RPBE on r2SCAN geometries gives palladium interstitial migration in titanium (Ti) (P63/mmc, no. 194) (remark: the same calculation in r2SCAN missed its lab check; a lower path may be missing) a highest transition-state energy, with the substitutional dopant as the zero of energy of 2.49 eV.
rev-vdW-DF2//r2SCAN+rVV10 predicts that the etch step XeF2(g) → F (on 3 Ta) + XeF (near the surface, with no covalent bond to it) (XeF2 breaking its Xe-F bond) on bare θ-TaN(0001), ending in Ta (0.89 nm² cell) (remark: not checked against measurements; its electronic state is in doubt; the surface is metastable, as it has a lower form) has an E(product) − E(separated reactants) of -4.43 eV.
HSE06-D3(BJ)//r2SCAN+rVV10 with a ωB97M-V cluster correction predicts that the reaction F* + H* → HF(g) (recombinative desorption) at the two atoms of one dimer (Si-F and Ge-H) on silicon (001)-2x1 passivated with chlorine except at the sites involved (simulation cell of area 2.36 nm²) (remark: r2SCAN+rVV10 missed its lab check on barriers) has an energy barrier of 2.59 eV, a backward activation energy from the adsorbed product complex of 0.17 eV and an effective activation barrier E_eff (maximum height of any state above any preceding state, desorption included) of 2.84 eV.
r2SCAN+rVV10 gives the reaction Si2H6 → SiH3* + SiH3* (dissociative adsorption) on Cu(111) clean surface (surface supercell of 0.88 nm²) (remark: the saddle may be that of another motion) a ZPE(TS) − ZPE(adsorbed state) of -0.04 eV and a ZPE correction to the transition state energy, referenced to the separated reactants of -0.08 eV.
r2SCAN+rVV10 on rescaled PBEsol geometries gives the B step (close-packed, with a triangular microfacet) on the Ti-ended (111) surface of TiN (Fm-3m) (unreconstructed, one layer high, from the vicinal (331) surface with terraces 6.0 Å wide, lowest-energy edge termination in PBEsol at midway chemical potentials, whose least coordinated atom is Ti with 3 neighbours, with 0.67 more N atoms per period than the crystal and its terraces would have) (remark: this method missed its lab check; run without spin, though a magnetic state lies lower; the unreconstructed terrace may be unstable against steps) a step-edge formation energy per repeat (Δμ at the centre of the window between the elemental limits) of -539 meV, an E_step per unit length (μ midway between the pure-element limits) of -180.2 meV/Å, a titanium-rich step-edge formation energy per repeat (μ_Ti at its pure-element value) of 824 meV and a nitrogen-rich step-edge formation energy per repeat (μ_N at its pure-element value) of -1903 meV.
optB86b-vdW gives a bilayer of GaSe-type Ga2SSe (Se-Ga-Ga-S from the bottom) on HfS2 midway between AbC AccA and AbC BaaB stacking (stacking sequence read from the bottom up, capital letters denote anions, lattice-matched by strain) (remark: not checked against measurements; sensitive to the choice of valence shells) an energy relative to AbC AccA stacking of 18.98 meV per unit cell and a distance from the top atomic plane of the lower layer to the bottom atomic plane of the upper layer of 3.223 Å.
rev-vdW-DF2 gives Al(C2H5)3 adsorbed on Al/Ni-terminated NiAl(110) precovered with 1.2 iPr-dad per nm² (1.64 nm² cell, iPr-dad: 1,4-diisopropyl-1,4-diazabutadiene) a shortest interfacial Al–Ni bond, adsorbate Al to surface Ni of 2.54 Å, a shortest Al-Al bond length at the adsorbate/surface interface of 2.71 Å, a shortest interfacial C–Al bond, adsorbate C to surface Al of 2.31 Å, a longest Al-C bond length in the adsorbate of 2.19 Å and an adsorbate C–C bond length of 1.53 Å.
ωB97M-V//ωB97X-D3(BJ) gives gas-phase electron-impact dipolar dissociation of TiCl4(C4H8O) to TiCl4⁻ + C4H8O⁺ + e⁻ (thf: tetrahydrofuran) (remark: not checked against measurements) a reaction threshold energy from thermochemistry at 0 K of 6.73 eV.
HSE06 on r2SCAN geometries predicts that Co interstitial in a-Ta3N5 (q = +2, midgap Fermi level, mean over the most stable site in each supercell) (remark: not checked against measurements; a learned potential made the glass; the glass settled further in some cells) has a solution energy relative to a free cobalt atom of -5.06 eV.
HISS predicts that a Si dangling bond (backed by three Si, a centre of the Pb family) near the interface of SiO2 on Si0.75Ge0.25(110) coherently strained to Si (0.7 Å into the Si0.75Ge0.25 from interface 2, total charge 0, reaction: Si-H + H′2 → Si-H′ + HH′) (remark: one path at one site in one model; the same calculation in HSE06 missed its lab check) has an activation energy of the forward reaction of 2.65 eV, an activation energy of the reverse reaction of 2.65 eV and a reaction energy (negative = exothermic) of 0.00 eV.
r2SCAN+rVV10 predicts that the band of the bend of OH bonded to Hf and two Zr (the lower in wavenumber of 2 such; one mode per cell) at the reacting site after the step O-H* + O-HfCl3* → (O)2HfCl2* + HCl (earlier: HfCl4 binds at O-H and loses Cl as HCl) on hydroxylated (-111) surface of monoclinic ZrO2 with 4.5 bridging OH groups per nm² (simulation cell of 1.3 nm²) (remark: not checked against measurements; the product may have lower forms) has an integrated IR absorption intensity per cell, polarised along the surface normal of 11 km/mol.
LAK on r2SCAN geometries predicts that a Ga atom (bonded to 4 O at 1.80 to 1.86 Å) in non-crystalline In-Ga oxide of metal composition In:Ga = 1:5 (defect-free quenched configuration #8) (remark: such values missed their lab check; a learned potential made the glass) has a ⁷¹Ga QCC (C_Q) of 19.8 MHz.
PBEsol ΔSCF on r2SCAN+rVV10 geometries predicts that a C atom (in CO; bonded to O, and to 3 Ta of the surface) of reacted CO2 (split into CO (on Ta) and O (on Ta)) on bare Ta(110) (coverage 0.81 per nm²) (remark: other products may be lower) has an EB(C 1s) (EF = 0, calibrated to one experimental line) of 284.15 eV.
LAK on r2SCAN geometries predicts that an O atom (bonded to 2 Ga and 1 Zn; 3.66 Å from the defect) at an O vacancy with one H 2.3 Å away (charge -1; as H on metal; the missing O was bonded to 1 Ga and 3 Zn; the metals nearest to the vacant site are Ga at 1.5 Å, Zn at 1.7 Å, Zn at 1.7 Å, Zn at 2.6 Å and In at 3.4 Å) in amorphous In-Ga-Zn oxide (In:Ga:Zn = 1:3:6) (remark: such values missed their lab check; a learned potential made the glass; metals trap two of the electrons, and in HSE06 such forms are almost never as stable as charge +1) has a ¹⁷O quadrupole coupling constant (C_Q) of 4.34 MHz.
RPBE//rev-vdW-DF2 gives the reaction SiHBr3* → SiBr3* + H* on Si-terminated Mo5Si3(110) (remark: the saddle is mainly another motion than the bond's breaking; the reactant is unbound in this method, so this means little) an ETS − EIS, with the adsorbed reactant as initial state of 0.17 eV.
optB86b-vdW on r2SCAN geometries gives dissolved Si in intermetallic OsAl (Pm-3m, no. 221) (rich limits from the elemental reference phases or the onset of spontaneous vacancy formation, neglecting secondary compound phases) (remark: the same calculation in r2SCAN missed its lab check; this route is in doubt) an equilibrium activation energy for diffusion by the Os vacancy mechanism, relative to its most stable site (Os-rich limit) of 4.59 eV, a Q (V_Al mechanism, equilibrium, Os-rich, from the most stable site) of 5.69 eV, a Q (V_Os mechanism, equilibrium, Al-rich, from the most stable site) of 2.38 eV and an equilibrium activation energy for diffusion by the Al vacancy mechanism, relative to its most stable site (Al-rich limit) of 6.43 eV.